{"compound": "tetragonal GaGeLaPd2", "space_group": "P4/nmm", "method": "r²SCAN", "formation energy from the elements [eV per atom]": -0.9}
{"compound": "hexagonal CdLaTl", "space_group": "P63/mmc", "method": "r²SCAN", "formation energy from the elements [eV per atom]": -0.5}